Computed values

luzonite Ga0.75Al0.25As, Cd substituting for Al, ordered phase of the alloy by DFT-r2SCAN -> nearest-neighbour distance dNN of Cd (neighbour: As), charge 0 2.57 Å, displacement of Cd from the lattice site in charge state 0 0.03 Å, nearest-neighbour distance dNN of Cd (neighbour: As), charge -1 2.58 Å, displacement of Cd from the lattice site in charge state -1 0.01 Å